{"compound": "3C-SiC", "space_group": "F-43m", "method": "PBEsol", "remark": "doubtful: it includes the strain energy of another functional's geometry", "energy relative to the P63mc structure [meV/atom]": 0.55}